Calculated properties

FO2Pd (C2221), +1.5% biaxial strain in the (010) plane / PET-OMAD-S (machine-learned potential) / strain energy Es: 2.377 meV per atom / mean in-plane stress (negative in compression): 2.073 GPa
Ca2O4Sn (Pbam), +3% biaxial strain in the (010) plane / r²SCAN / strain energy Es: 15.33 meV per atom / mean in-plane stress (negative in compression): 6.161 GPa
Au2U (Cmmm), +2% biaxial strain in the (001) plane / SevenNet-l3i5 (machine-learned potential) / strain energy Es: 11.18 meV per atom / mean in-plane stress (negative in compression): 4.042 GPa
Pt2Si3 (P63/mmc), +3% biaxial strain in the (10-10) plane / r²SCAN (remark: doubtful) / strain energy Es: 23.13 meV per atom